PBEsol on r2SCAN+rVV10 geometries predicts that a freestanding HfO2 membrane with (001) faces and 6 cation layers, derived from the tetragonal P42/nmc polymorph (indexed on a 3.6 × 3.6 × 5.2 Å cell, with 1 × (O replaced by 2 Cl) on each face per 25 Å² cell) (remark: not checked against measurements) has an energy of the crystal that it was cut from relative to the bulk monoclinic (P21/c) phase of 134.8 meV per cation.
PBEsol on r2SCAN+rVV10 geometries predicts that a vacuum-separated Hf0.5Zr0.5O2 (001) slab containing 4 cation planes and constructed from the non-centrosymmetric orthorhombic structure (space group Pca2_1) (polar axis c, Hf and Zr in alternate planes, 1×2 cell, with 1 × (O²⁻ added on the positive face and O²⁻ taken off on the negative face) per 53 Å² cell) (remark: not checked against measurements) has an energy of the crystal that it was cut from relative to the bulk monoclinic (P21/c) phase of 55.8 meV per cation.
r2SCAN+rVV10 predicts that a cubic-derived (Fm-3m) ZrO2 (100) film with 5 layers of metal ions and vacuum on both sides (bare, held to its symmetry) (remark: not checked against measurements) has an energy of the crystal that it was cut from relative to the bulk monoclinic (P21/c) phase of 138.1 meV per cation.